Simulation summary

amorphous In-Zn oxide (In:Zn = 5:1), O atom (bonded to 4 In at 2.10 to 2.25 Å), defect-free, quenched sample 7 / DFT-r2SCAN (remark: such values missed their lab check; a learned potential made the glass) / quadrupole coupling C_Q of ¹⁷O: 0.81 MHz / field-gradient asymmetry η: 0.33
otherwise H-passivated Ge(110) surface, reaction GeCl2(g) → GeCl2* (addition to dangling bonds; the Ge atom bridges the two sites) at two bonded surface atoms (bare Ge and bare Ge), cell cross-section 1.36 nm² parallel to the surface / r2SCAN+rVV10 (remark: not checked against measurements) / reaction energy (from the separated reactants to the product): -1.03 eV
Ru2Al3 (I4/mmm), free-standing 0.66 nm thick (101) film, 11 atomic layers, both faces Al-terminated and cut 0.58 Å above the next Al layer, 300 K, current along [1-1-1] / DFT-r2SCAN (remark: not checked against measurements) / ballistic conductance per width: 3.28 G₀/nm / ballistic conductance per cross-sectional area: 0.384 ×10¹⁵ S/m² / ratio to the bulk's ballistic conductance per area: 1.17 / ratio to the bulk's conductivity (at the same constant relaxation time): 1.10
the gas-phase protolysis Nb(CH3O)3F2 + CH3OH → Nb(CH3O)4F + HF / PW6B95-D3(BJ)//ωB97X-D3(BJ) (remark: the same calculation in ωB97M-V missed its lab check on transition metals' reaction enthalpies) / reaction enthalpy at 298 K: 27.1 kJ/mol
V (Im-3m), interstitial Cl, most stable site, Cl next to 6 V, Cl taken from Cl2 gas / RPBE on rescaled r2SCAN geometries (remark: not checked against measurements; run without spin, though r2SCAN would give the crystal moments) / solution energy (without zero-point energy): 1.44 eV / solution energy (with zero-point energy from r2SCAN): 1.50 eV
bare w-ZnO(101̄0), ordered monolayer of the thiol C6HF5S (R-SH → RS* + H*, R = pentafluorophenyl, H* on a surface anion), coverage 3.98 molecules nm⁻², 2 per surface cell / BEEF-vdW on rev-vdW-DF2 geometries (remark: this kind of calculation missed its lab check; such changes were mostly too negative) / change in work function on coating (the step in the vacuum level, with no band bending): 1.03 eV
monoclinic ZrO2 (P21/c), Hf on Zr's site next to La on Zr's site, charge 0, spin 1/2, about C1 symmetry, nucleus: Hf with 7 O at 2.02 to 2.50 Å, part of the defect, 2.04 Å from the atom with the most spin / r2SCAN on HSE06 geometries (remark: a lower, rearranged state exists) / net spin on the atom (in its Voronoi cell): -0.013 electrons
Ru(0001)-p(2×2)-O (θ = 1/4, hcp sites), C atom (bonded to H and 2 C) of intact adsorbed Pt(MeCp)Me3, surface concentration Γ = 0.99 nm⁻² / r2SCAN ΔSCF on r2SCAN+rVV10 geometries (remark: not checked against measurements; partly dissociated, with a bond stretched by over 18%) / core-level C 1s binding-energy shift (relative to C bonded to H, 2 C and Pt in gaseous Pt(MeCp)Me3, 1.43, 1.43 and 2.33 Å from its heavy neighbours, after adding the adsorbate-free surface's work function): -1.51 eV / initial-state part of the C 1s shift (relative to C bonded to H, 2 C and Pt in gaseous Pt(MeCp)Me3, 1.43, 1.43 and 2.33 Å from its heavy neighbours, after adding the adsorbate-free surface's work function): 0.67 eV / final-state (screening) part of the C 1s shift (relative to C bonded to H, 2 C and Pt in gaseous Pt(MeCp)Me3, 1.43, 1.43 and 2.33 Å from its heavy neighbours, after adding the adsorbate-free surface's work function): -2.18 eV
cubic diamond (C), Ge(C)-O(C) complex, charge -1, spin 1/2, about C1 symmetry, nucleus: C with 4 C at 1.53 to 1.55 Å, 2.32 Å from the atom with the most spin / r2SCAN on HSE06 geometries / net spin on the atom (in its Voronoi cell): 0.020 electrons
gas-phase oxidative addition MoHCp(CO)2 + CH3CH2I → MoH(C2H5)CpI(CO)2 / PBE0-D3(BJ)//ωB97X-D3(BJ) (remark: the same calculation in ωB97M-V missed its lab check on transition metals' reaction enthalpies) / reaction enthalpy at 298 K: -134.7 kJ/mol
clean (100) facet of TiN, ordered monolayer of the amine C4H11N (R-NH2 → RNH2*, R = butyl), coverage 3.2 molecules nm⁻², 2 per surface cell / rev-vdW-DF2 (remark: this kind of calculation missed its lab check; such tilts were far too large) / mean tilt of the tails from the surface normal: 65.5 degrees
α-cristobalite SiO2(101) with 4.9 single silanols per nm², band of the O-H stretch of hydrogen-bonded OH bonded to Si (the higher in wavenumber of 2 such; one mode per cell) at the reacting site after the step O-H* + SiMe3(NC4H8) → O-SiMe2(NC4H8)* + CH4, 1.6 nm² cell / DFT-PBEsol (remark: not checked against measurements; the product may have lower forms) / infrared intensity (per cell, field normal to the surface): 1.0 km/mol
amorphous oxide with a metal composition of In:Ga:Zn = 5:1:3, In atom (bonded to 5 O and 1 H; to 5 O without the defect; 1.96 Å from the defect) at interstitial H (charge -1; as H on metal; nearest metals In at 2.0 Å, In at 2.0 Å, Zn at 2.6 Å, Zn at 3.0 Å and Ga at 3.2 Å) / LAK on r2SCAN geometries (remark: such values missed their lab check, which had only other elements; a learned potential made the glass; usually not the lowest form at this charge) / quadrupole coupling C_Q of ¹¹⁵In: 154 MHz
GaN(0001), with three Cl for every four top Ga atoms, recoil ejection of N from the surface, kick along the outward normal to the N atom, which has 4 N-Ga bonds to the surface and lies 2.76 Å below the highest atom, 1.05 nm² cell at 0 K, one trajectory after a recoil of 12.44 eV / r2SCAN molecular dynamics / greatest force pulling the N back: 4.77 eV/Å / rise of the N at the greatest force: 1.34 Å / angle of its flight from the normal (as the N comes clear): 17 degrees / kinetic energy of its lateral motion (as the N comes clear): 0.09 eV / kinetic energy of the slab (as the N comes clear): 1.33 eV / largest displacement in the slab (as the N comes clear): 1.21 Å
cubic Sc₂O₃ (#206), V(Sc)-mediated Y(Sc) diffusion, path: the lowest for long-range travel along one line, charge -3 / DFT-HSE06 (remark: not checked against measurements) / migration barrier: 2.77 eV
2×1-reconstructed Si(100) surface with each dimer atom capped by a single hydrogen atom, reaction Si-H* + Al(OiPr)3 → Si-Al(OiPr)2* + iPrOH (ligand exchange on a hydrogen-ended surface), calculated in a cell of 1.18 square nanometers / HSE06-D3(BJ)//r2SCAN+rVV10 with a ωB97M-V cluster correction (remark: not checked against measurements) / adsorption energy before reaction (negative if bound): -0.86 eV / reaction energy (from the separated reactants to the separated products): 0.51 eV / reaction energy (from the separated reactants to the adsorbed products, before desorption): -0.74 eV / desorption energy of the gaseous product: 1.26 eV
beta-Ga₂O₃ (#12), Ca(Ga)-Hf(Ga) complex, charge +1, spin 1/2, on the Ga site with 6 O at a mean 2.00 Å and the Ga site with 6 O at a mean 2.00 Å, about C1 symmetry, nucleus: O with 2 Ga at 1.91 to 2.07 Å and 1 Ca at 2.29 Å, with the most spin / r2SCAN on HSE06 geometries / quadrupole coupling eQVzz/h of ¹⁷O: -11.3 MHz / net spin on the atom (in its Voronoi cell): 0.707 electrons
MgO (Fm-3m), F on O's site next to Na on Mg's site, charge 0 / DFT-r2SCAN (remark: such values missed their lab check) / initial-state O 1s binding-energy shift from the perfect crystal (mean over 4 atoms 2.5 Å from the defect's centre): -0.40 eV / initial-state O 1s binding-energy shift from the perfect crystal (one atom 3.3 Å from the defect's centre): -0.52 eV / initial-state O 1s binding-energy shift from the perfect crystal (mean over 4 atoms 3.7 Å from the defect's centre): 0.15 eV
α-Al₂O₃ (0001) (hydroxylated, bridging OH: 15.3 nm⁻²), C atom (in a molecule with no bond to the surface; bonded to 3 H and C) of intact adsorbed BuNH2, surface concentration Γ = 0.73 nm⁻² / r2SCAN ΔSCF on r2SCAN+rVV10 geometries (remark: not checked against measurements) / core-level C 1s binding-energy shift (relative to C bonded to 3 H and C in gaseous BuNH2): -0.83 eV / initial-state part of the C 1s shift (relative to C bonded to 3 H and C in gaseous BuNH2): -0.01 eV / final-state (screening) part of the C 1s shift (relative to C bonded to 3 H and C in gaseous BuNH2): -0.82 eV
nitrogen diffusion toward the stepped Rh(211) surface from below, N_sub → N_ads between lowest-energy sites, starting depth ≤ 2.15 Å, weakest-bound of 7 adatoms per cell (9.9 nm⁻²), the rest coadsorbed / r2SCAN+rVV10 on rescaled rev-vdW-DF2 geometries (remark: not checked against measurements; the slab may have a lower magnetic state; a whole plane shifted sideways, so it may depend on the slab's size) / overall barrier (without zero-point energy): 0.81 eV
GeSe₂ glass, one H2 molecule, at one cell's bottleneck, in a ring of 11 Ge and 11 Se atoms, centred 2.54 Å from the nearest atom of the undisturbed glass, closest contact H to Se 2.60 Å / PBE0-D3(BJ) on r2SCAN+rVV10 geometries (remark: not checked against measurements; a learned potential made the glass) / barrier to permeation (highest point of the easiest path through the glass, relative to the free gas): 0.14 eV / barrier to diffusion (highest point of the easiest path through the glass, relative to the lowest site): 0.28 eV
gold (100) surface, bare before adsorption, with 3.0 × 10¹⁴ F atoms/cm² adsorbed, removal of one surface atom as AuF(g), simulation cell with a 1.34 nm² cross-section parallel to the surface / r2SCAN+rVV10 (remark: not checked against measurements; an upper bound) / removal energy (at the easiest site found, with any ligands taken from the surface): 4.11 eV
amorphous InGaZnO4 of low density (4.75 g/cm³), O atom (bonded to 1 In, 1 Ga and 1 Zn; 3.16 Å from the defect) at an O vacancy (charge 0; the missing O was bonded to 2 In and 1 Ga; nearest metals In at 1.5 Å, Ga at 1.7 Å, Zn at 2.5 Å, In at 2.7 Å and Ga at 3.0 Å) / DFT-r2SCAN (remark: not checked against measurements; a learned potential made the glass; includes a lasting rearrangement of the glass; with the core hole its sign may differ) / initial-state O 1s binding-energy shift (relative to its element's mean in the defect-free film): 0.05 eV / initial-state O 1s binding-energy shift (relative to the same atom without the defect): -0.16 eV
decomposition of adsorbed Si₃H₈ to adsorbed SiH₃SiH₂SiH₂ and adsorbed H on silicon-terminated C54 TiSi₂(111) with 5.9 preadsorbed iodine atoms per square nanometer, 1.36 nm² of surface per periodic cell / harmonic transition-state theory on rev-vdW-DF2 (remark: this method missed its lab check on clean surfaces' barriers; the surface itself rearranges; an adsorbed state may be short-lived; the layer has a lower arrangement that the search missed; the layer rearranges into a higher form than its reference, and a lower one may exist) / log10 of the backward rate constant in s⁻¹ (300 °C, per site at unit coverages): 3.8